Simulation summary

formula  symmetry  system  method  remark  result
α-quartz SiO₂  -  Sn atom occupying a Si lattice site adjacent to a C atom occupying an O lattice site, energetically preferred configuration in each charge state  DFT (r2SCAN)  the spin is unsure; not checked against measurements  P_min (q = 0), lowest principal value of the elastic dipole tensor P_ij (P > 0 for expansion) 1.6 eV; second-largest principal component of the elastic dipole tensor for charge state 0 (positive if the defect expands the lattice) 4.6 eV; largest eigenvalue of the defect force-dipole tensor at charge 0 (positive when the defect expands the lattice) 10.7 eV
Ta_Al in RuAl(110) (top surface layer, Al/Ru-terminated)  -  -  rev-vdW-DF2  -  vertical position of Ta above the clean surface's outermost atoms 0.01 Å; off-center displacement of Ta 0.01 Å; shortest Ta–Ru distance 2.58 Å; shortest Ta–Al distance 3.01 Å; net charge on tantalum (Bader partitioning) 1.02 e; maximum displacement of the host atoms 0.08 Å
Ti at the coincidence interface of Ru(0001) with N-terminated WC-type TaN(0001)  -  one solute atom per 1.01 nm², matched at 16:13 surface cells, rotated by 13.9°, TaN strained by 2.2% and 2.2%  DFT (PBEsol)  the same calculation in r2SCAN missed its lab check; an idealized interface, with no sites tried inside the TaN; the fracture surfaces are metastable  Rice-Wang embrittlement energy per solute atom, signed negative for embrittlers and positive for cohesion enhancers, solute ending up on the Ru fracture surface 1.80 eV
H-terminated Si(111) with 7.8 H per nm² replaced by Br  -  one impact of a neutral 25 eV Ar atom, at the instant of maximum force on the projectile, normal incidence onto a 0 K slab, aimed 0.1 Å from the highest Si, flight line 0.10 Å from Br (2.2 Å above the top) and 0.10 Å from Si (at the top)  r²SCAN molecular dynamics  one trajectory, not a mean  force acting on the projectile 54.2 eV/Å; nearest-neighbour projectile–Br separation d_NN 1.56 Å; height of the topmost host atom minus that of the projectile -3.62 Å; kinetic energy of the projectile 1.65 eV
clean C54-TiSi₂(001) slab  -  surface Ti atom (bonded to 10 Si, and to C of the adsorbate; 2.1 Å below the adsorbate-free surface's top heavy atom) beside reacted CF (split into C (on Si and Ti) and F (on Ti)), surface coverage 0.64 nm⁻²  PBEsol ΔSCF on r²SCAN+rVV10 geometries  its lab check passed, but had no case like this; the thin slab distorts; the surface is metastable, as it has a lower form; its calibration, in a metal, may not carry over; other products may be lower  Ti 2p3/2 binding energy (referenced to the Fermi level, calibrated to one measured line) 453.69 eV
the reaction Nb(CH3)3Cl2* + Si* → Nb(CH3)3Cl* + SiCl* on Si-terminated NbSi2(10-12) precovered with 13.7 Si per nm²  -  1.53 nm² cell  RPBE//rev-vdW-DF2  an adsorbed state may be short-lived; a ligand has nearly left the adsorbed molecule; the surface itself rearranges; the layer has a lower arrangement that the search missed  transition-state energy relative to the separately adsorbed reactants 0.98 eV
CH₃C(CH)NC(CH₂)NC(CH₂)CH₂* → CH₃C(C)NC(CH₂)NC(CH₂)CH₂* + H* on Al/Cu-terminated η2-CuAl(001) (axes b < c < a)  -  -  RPBE//rev-vdW-DF2  not checked against measurements  ΔE_rxn (species adsorbed separately) 0.69 eV
amorphous indium gallium zinc oxide with an atomic ratio of In:Ga:Zn = 1:1:4  -  O atom (neighbours Ga at 1.83 Å (which has 4 O), Zn at 1.92 Å (4 O), In at 2.09 Å (6 O)), pristine structure from quench run 6, 1 eV line broadening, absolute energy scale set by the measured peak of ZnO  r²SCAN with a full core hole  not checked against measurements; a learned potential made the glass  σ_peak (O K-edge absorption, 1st of 3 peaks) 1.13 Mb; O K-edge XAS peak cross-section (peak 2 of 3) 1.03 Mb; maximum cross-section of the 3rd of 3 peaks in the O K-edge absorption spectrum 0.61 Mb
product complex of the gas-phase ligand exchange YCp3 + AlCl3 → YCp2Cl + AlCpCl2  -  singlet spin state  ωB97X-D3(BJ)  -  S_rel (298 K, 1 bar, separated reactants as zero) -155.3 J/(mol K); Y–Cl bond length (additional bond between the reactants) 2.67 Å; Mayer bond order of the extra yttrium–chlorine bond connecting the two reactant fragments 0.49; sum of Hirshfeld charges on the atoms of the first reactant 0.16 e
CH4 adsorbed on β-Si3N4(0001) with 6.0 Si-H and 6.0 NH per nm²  -  coverage 0.67 per nm², intact  rev-vdW-DF2//r²SCAN+rVV10  not checked against measurements  binding energy to the surface (negative if bound) -0.15 eV
hydroxylated Al₂O₃(0001) of the α phase, with 5.1 terminal and 5.1 bridging OH groups per nm²  -  reaction O-H* + ZnEt2 → O-ZnEt* + C2H6 (first ligand exchange), in-plane supercell area of 1.37 nm²  r²SCAN+rVV10  -  computed E_gap (thin slab, incl. surface states, before reaction) 5.72 eV; computed thin-slab band gap including surface states at the transition state 4.89 eV; computed energy gap of the reacted thin slab including surface states once any gaseous product has left 4.39 eV
InAl₃P₄  P4̄3m  Cr atom occupying an Al lattice site, ordered alloy  hybrid DFT (HSE06)  -  minimum Cr–P interatomic distance in charge state +1 2.34 Å; Δr(Cr) from the lattice site, q = +1 0.01 Å; minimum Cr–P interatomic distance in charge state 0 2.39 Å; Δr(Cr) from the lattice site, q = 0 0.02 Å; minimum Cr–P interatomic distance in charge state -1 2.44 Å; Δr(Cr) from the lattice site, q = -1 0.00 Å